First-principles data

α-cristobalite SiO2(101) surface with 4.9 single silanol groups/nm², reaction O-SiH3* + H → O-SiH2* + H2 (hydrogen abstraction by a radical; following O-H* + SiH3(NiPr2) → O-SiH3* + HNiPr2; the grafted Si is bonded to one O of the surface), 1.63 nm² cell by HSE06-D3(BJ)//r2SCAN+rVV10 with a ωB97M-V cluster correction (remark: not checked against measurements; no other adsorption site was searched) -> ΔE_ads of the pre-reaction complex (negative when bound) -0.01 eV
clean Si(001)-2×1 with rebonded SB steps, reaction Si2H6(g) → Si2H5* + H* (dissociative adsorption) at the two atoms of the upper terrace's last dimer (bare Si and bare Si), 4.73 nm² cell by RPBE//r2SCAN+rVV10 (remark: not checked against measurements; the steps were kept buckled, though a level form with spins is lower in some methods) -> adsorption energy of the reactant before it reacts (negative values mean binding) 0.08 eV, E_rxn (product vs. separated reactants) -1.60 eV
NH2/NH-terminated β-Si3N4(0001) (6.0 NH2/nm², 6.0 NH/nm²), etch step (*N)2(*NH)Si(OCH3) + H2O(g) → (*N)2Si(OCH3)(OH)···*NH2 (H2O adding across the Si-N back bond (to *NH)), 1.50 nm² cell by HSE06-D3(BJ)//r2SCAN+rVV10 with a ωB97M-V cluster correction (remark: not checked against measurements) -> ΔE_ads prior to reaction (< 0 when bound) -0.47 eV, energy of reaction (infinitely separated reactants to product) 0.89 eV
Ge(001)-(2×1):H surface, apart from the reacting sites, reaction SiH3Cl(g) → SiH3* + Cl* (dissociative adsorption) at the two atoms of one dimer (bare Ge and bare Ge), 2.56 nm² cell by rev-vdW-DF2//r2SCAN+rVV10 (remark: not checked against measurements) -> adsorption energy of the reactant before it reacts (negative values mean binding) -0.36 eV, E_rxn (product vs. separated reactants) -1.30 eV
H-terminated Si(001)-(2×1) with one subsurface C atom directly below the reaction site, reaction SiCl2(g) + H* → SiHCl2* (insertion in a surface bond) at a surface Si atom, 2.36 nm² cell by RPBE//r2SCAN+rVV10 (remark: not checked against measurements) -> adsorption energy of the reactant before it reacts (negative values mean binding) 0.38 eV, E_rxn (product vs. separated reactants) -1.01 eV
unmodified anatase TiO2(101), ligand transfer O* + SO2Cl2 → O-SO2Cl* + Cl*, which hands Cl to a top Ti atom (originally bonded to 5 O), 1.55 nm² cell by RPBE//r2SCAN+rVV10 (remark: not checked against measurements) -> ΔE_ads before reaction (negative if bound) 0.18 eV, product energy with respect to the separated reactants -0.22 eV, energy of reaction at the most stable site found, referenced to the separated reactants -0.39 eV
bare bixbyite In2O3(111), ligand transfer O* + CCl4 → O-CCl3* + Cl*, which hands Cl to a top In atom (originally bonded to 5 O), 1.78 nm² cell by HSE06-D3(BJ)//r2SCAN+rVV10 (remark: not checked against measurements) -> ΔE_ads before reaction (negative if bound) -0.86 eV
Si(001)-(2×1) with spectator H adatoms and a single Ga atom buried directly below the reaction site, reaction SiH2Cl2(g) → SiH2Cl* + Cl* (dissociative adsorption) at the two atoms of one dimer (bare Si and bare Si), 2.36 nm² cell by RPBE//r2SCAN+rVV10 (remark: not checked against measurements) -> adsorption energy of the reactant before it reacts (negative values mean binding) 0.24 eV, E_rxn (product vs. separated reactants) -1.10 eV
Si(001)-(2×1):H surface, apart from the reacting sites, reaction NH3(g) → NH2* + H* (dissociative adsorption; NH2 goes to the Si atom and H to the Ge atom) at the two atoms of one dimer (bare Si and bare Ge), 2.36 nm² cell by ωB97M-V//r2SCAN+rVV10 (remark: not checked against measurements) -> adsorption energy of the reactant before it reacts (negative values mean binding) -1.55 eV, E_rxn (product vs. separated reactants) -2.21 eV
IrO2(110) at zero adsorbate coverage, etch step CHF3(g) → CHF (on 1 O) + 2 F (each on 1 Ir) (CHF3 breaking its C-F bond), 1.20 nm² cell by RPBE//r2SCAN+rVV10 (remark: not checked against measurements) -> ΔE_ads before reaction (negative if bound) 0.20 eV
hydroxylated monoclinic HfO2(-111) surface with terminal and bridging OH densities of 2.3 and 2.3 nm⁻², respectively, reaction O-H* + Ta(NMe2)5 → O-Ta(NMe2)4* + HNMe2 (first ligand exchange), 1.31 nm² cell by rev-vdW-DF2//r2SCAN+rVV10 (remark: not checked against measurements) -> adsorption energy of the reactant before it reacts (negative values mean binding) -1.10 eV, net reaction energy including product desorption, from separated reactants to separated products -0.87 eV, reaction energy ΔE, separated reactants → separated products, at the most favorable site found -1.88 eV, reaction energy from separated reactants to adsorbed products, before desorption -1.61 eV, desorption energy of the gaseous product 0.74 eV
α-phase Al2O3(0001) surface after hydroxylation, with an areal density of bridging OH of 15.3 nm⁻², reaction Ru(dmbd)(CO)3 → Ru(dmbd)(CO)2* + CO (neutral ligand's displacement; dmbd = 2,3-dimethylbutadiene), 1.37 nm² cell by HSE06-D3(BJ)//r2SCAN+rVV10 (remark: not checked against measurements) -> adsorption energy of the reactant before it reacts (negative values mean binding) -0.72 eV, net reaction energy including product desorption, from separated reactants to separated products 0.52 eV, reaction energy ΔE, separated reactants → separated products, at the most favorable site found 0.39 eV, reaction energy from separated reactants to adsorbed products, before desorption 0.26 eV, desorption energy of the gaseous product 0.25 eV